DFT results

We ran AM05 on substitutional arsenic on the tin site in AuCu3-type LaSn₃ (1 in every 24 substituted) and found that its substitution energy E_sub is 0.0 eV.
We ran DFT-LDA on substitutional chlorine on the sulfur site (site 2 of 2) in Cd₅S₂SeTe₂ (#8) (1 in every 6 substituted) (remark: doubtful: it includes the strain energy of another functional's geometry) and found that its substitution energy E_sub is 0.4 eV.
We ran DFT-LDA on substitutional chlorine on the sulfur site in MgSn₂SSe₂ (#164) (1 in every 4 substituted) (remark: doubtful: it includes the strain energy of another functional's geometry) and found that its substitution energy E_sub is 0.2 eV.
We ran MACE-MPA-0+D3(BJ) (machine-learned potential) on substitutional arsenic on the sulfur site in In₂SeS (#160) (1 in every 7 substituted) and found that its substitution energy E_sub is 1.5 eV.
We ran r2SCAN meta-GGA on substitutional antimony on the sulfur site (3-fold site) in Mo₄AlS₈ (#119) (1 in every 16 substituted) (remark: doubtful: the cell's symmetry or starting geometry may have kept it from a lower structure) and found that its substitution energy E_sub is 2.5 eV.
We ran DFT-LDA on substitutional tellurium on the arsenic site in AlAs (1 in every 16 substituted) (remark: doubtful: it includes the strain energy of another functional's geometry) and found that its substitution energy E_sub is 1.3 eV.
When substitutional cesium on the potassium site in cubic K₂SiF₆ (1 in every 8 substituted) is calculated with DFT-LDA, the substitution energy E_sub is 0.2 eV.
We ran GGA-PBEsol on substitutional zinc on the gallium site in Li₂IrGa (#216) (1 in every 8 substituted) and found that its substitution energy E_sub is 0.9 eV.
We ran PET-OMat-S (machine-learned potential) on Hf substituting for Ti (15-fold site) in Ti7Nb3Si6 (P-62m) (1 in 14) and found that its substitution energy E_sub is -0.1 eV.
When substitutional phosphorus on the selenium site in Cu₃VSe₄ (#215) (1 in every 16 substituted) is calculated with MACE-MPA-0 (machine-learned potential), the substitution energy E_sub is 1.0 eV.
When substitutional nitrogen on the oxygen site in rutile RhO₂ (1 in every 16 substituted) is calculated with optB88-vdW (remark: doubtful: it includes the strain energy of another functional's geometry), the substitution energy E_sub is 2.1 eV.
We ran DFT-LDA on Te substituting for P in Al3PAs2 (Imm2) (1 in 5) and found that its substitution energy E_sub is 1.3 eV.
When substitutional bismuth on the tin site in Si₄Ge₃Sn (#156) (1 in every 4 substituted) is calculated with GGA-PBEsol, the substitution energy E_sub is 0.9 eV.
When substitutional strontium on the barium site in BaPbZr₂O₆ (#25) (1 in every 4 substituted) is calculated with SevenNet-0 (machine-learned potential), the substitution energy E_sub is 0.2 eV.
When substitutional chlorine on the selenium site (next to 3 Ga) in In₃GaTe₂Se₂ (#156) (1 in every 8 substituted) is calculated with r2SCAN+D3(BJ) (remark: doubtful: it includes the strain energy of another functional's geometry), the substitution energy E_sub is 0.5 eV.
When substitutional nitrogen on the carbon site (next to 3 Si and 1 Sn) in Sn₂Si₃C₄Ge (#156) (1 in every 16 substituted) is calculated with r2SCAN meta-GGA, the substitution energy E_sub is 0.4 eV.
We ran PET-OMat-S (machine-learned potential) on substitutional copper on the silicon site in HfCoNiSi₂ (#119) (1 in every 10 substituted) and found that its substitution energy E_sub is 1.8 eV.
We ran SevenNet-0 (machine-learned potential) on substitutional silicon on the gallium site (site 1 of 2) in In₂GaAs₃ (#156) (1 in every 6 substituted) and found that its substitution energy E_sub is 0.7 eV.
We ran PBE+D3(BJ) on substitutional phosphorus on the selenium site in β-AuSe (1 in every 18 substituted) and found that its substitution energy E_sub is 0.6 eV.
We ran GGA-PBE on substitutional iodine on the tellurium site (site 1 of 2) in Cd₆S₃SeTe₂ (#156) (1 in every 6 substituted) and found that its substitution energy E_sub is 0.3 eV.
When substitutional iodine on the sulfur site in Mg₄SSeTe₂ (#38) (1 in every 4 substituted) is calculated with GGA-PBEsol, the substitution energy E_sub is 1.9 eV.
When Mg substituting for Li in LiAlO2 (P41212) (1 in 8) is calculated with r2SCAN+D3(BJ) (remark: doubtful: it includes the strain energy of another functional's geometry), the substitution energy E_sub is 2.3 eV.
When Cl substituting for O in rutile SnO2 (P42/mnm) (1 in 16) is calculated with MACE-MPA-0 (machine-learned potential), the substitution energy E_sub is 3.1 eV.
We ran BLYP on Cd substituting for Al in LiRhAl2 (Fm-3m) (1 in 16) (remark: doubtful: it includes the strain energy of another functional's geometry) and found that its substitution energy E_sub is 1.3 eV.